orthorhombic Ni2AuGa (Cmmm) was studied in PET-OMat-S (machine-learned potential), where its bulk modulus K equals 159 GPa.

rhombohedral Pb2MgSnTe4 (R3m) was studied in r2SCAN, where its atomic volume equals 32.2 Å^3/atom.